Task: estimate the PET-OMat-S (machine-learned potential) result for CoF6Y [#148].
Answer: c44 25.06 GPa, Poisson's ratio ν_H in the Hill approximation 0.103, polycrystalline longitudinal sound velocity 3.540 km s⁻¹, v_t (polycrystal) 2.355 km s⁻¹ and Θ_D (elastic) 311.0 K

Task: estimate the EAM (force field) result for Al3Co6MoTa2 [#123] (remark: doubtful: it relaxed to a cell whose proportions differ from the given one's by over 8%).
Answer: c44 81.83 GPa, Poisson's ratio ν_H in the Hill approximation 0.348, polycrystalline longitudinal sound velocity 4.615 km s⁻¹, v_t (polycrystal) 2.229 km s⁻¹ and Θ_D (elastic) 311.0 K

Task: estimate the GGA-PBEsol result for LiLuRhSb [#216] (same cell size and shape as LiScRhSb).
Answer: c44 94.65 GPa, Poisson's ratio ν_H in the Hill approximation 0.289, polycrystalline longitudinal sound velocity 4.799 km s⁻¹, v_t (polycrystal) 2.614 km s⁻¹ and Θ_D (elastic) 343.9 K

Q: What does PET-OMAD-S (machine-learned potential) give for Al5PAs4 [R-3m]?
A: The c44 is 58.43 GPa, the Poisson's ratio ν_H in the Hill approximation is 0.325, the polycrystalline longitudinal sound velocity is 5.723 km s⁻¹, the v_t (polycrystal) is 2.917 km s⁻¹ and the Θ_D (elastic) is 374.2 K.

Q: What does PET-OMat-S (machine-learned potential) give for IrCuAl6 [P-6m2]?
A: The c44 is 26.88 GPa and the Poisson's ratio ν_H in the Hill approximation is 0.430.

Task: estimate the MACE-MPA-0 (machine-learned potential) result for Au2CoCuIn [#156].
Answer: c44 16.59 GPa, Poisson's ratio ν_H in the Hill approximation 0.402, polycrystalline longitudinal sound velocity 3.259 km s⁻¹, v_t (polycrystal) 1.322 km s⁻¹ and Θ_D (elastic) 169.6 K

Q: What does GGA-PBEsol give for ordered Ga0.5Al0.5P0.5Sb0.5 [#156]?
A: The c44 is 27.42 GPa, the Poisson's ratio ν_H in the Hill approximation is 0.278, the calculated Vickers hardness (empirical relation) is 4.899 GPa, the polycrystalline longitudinal sound velocity is 4.999 km s⁻¹, the v_t (polycrystal) is 2.771 km s⁻¹ and the Θ_D (elastic) is 316.4 K.

Q: What does PET-MAD-S 1.6 (machine-learned potential) give for CaLaPS [#166]?
A: The c44 is 36.44 GPa, the Poisson's ratio ν_H in the Hill approximation is 0.364, the polycrystalline longitudinal sound velocity is 4.412 km s⁻¹, the v_t (polycrystal) is 2.038 km s⁻¹ and the Θ_D (elastic) is 226.8 K.